Simulation summary

[PBEsol] RbLaAsCl in R3m, -1% biaxial strain in the (0001) plane: average volume per atom = 32.4 Å^3/atom
[r²SCAN] Li2 O6 Sb1 Ta1 in R3, #146, +1% biaxial strain in (0001), no Poisson relaxation: theoretical VBM–CBM gap = 3.75 eV